Computed values

When Al6TiSc in P4/mmm, tetragonal is calculated with PBEsol, the density ρ is 3.29 g/cm^3 and the density of states at the Fermi energy is 0.36 per eV per atom.